Simulation summary

crystal, system, theory, remark, result
amorphous oxide with a metal composition of In:Ga:Zn = 2:3:1, "O atom (bonded to 1 In, 2 Ga and 1 Zn at 1.89 to 2.18 Å), pristine structure from quench run 7", LAK on r2SCAN geometries, "such values missed their lab check; a learned potential made the glass; the sign means little, as η is near 1", quadrupole coupling C_Q of ¹⁷O 2.03 MHz
m-hafnium(IV) oxide, "C at the O position next to Mg at the Hf position, charge 0, spin 1, on the O site with 3 Hf at a mean 2.08 Å, about C1 symmetry, nucleus: Hf with 6 O at 2.03 to 2.28 Å and 1 C at 2.47 Å, 2.47 Å from the atom with the most spin", r2SCAN on HSE06 geometries, the ground state is unsure, net spin on the atom (in its Voronoi cell) 0.084 electrons
hydroxylated (101) surface of α-cristobalite SiO₂ with 4.9 single silanol groups nm⁻², "etch step (*CH2)(*O)2SiF + HF(g) + NH3(g) → (*O)2SiF2 + *CH3 + NH3(g) (HF breaking the Si-C back bond, with NH3 as the proton's relay; CH2 in place of one of the site's O neighbours), surface unit cell of 1.63 nm²", r2SCAN+rVV10, -, zero-point correction to the activation barrier (from the adsorbed state) -0.02 eV; zero-point correction to the transition-state energy (relative to the separated reactants) 0.14 eV; zero-point correction to the co-adsorption energy of both molecules before reaction 0.16 eV; zero-point correction to the reaction energy (from the separated reactants to the separated products) 0.13 eV
clean (0001) surface of ruthenium, "C atom (bonded to 3 H and N; one of 4 alike) of intact adsorbed SiMe2(NMe2)2, adsorbate coverage of 0.99 per nm²", r2SCAN ΔSCF on r2SCAN+rVV10 geometries, not checked against measurements, "core-level C 1s binding-energy shift (relative to C bonded to 3 H and N in gaseous SiMe2(NMe2)2, after adding the adsorbate-free surface's work function) -0.21 eV"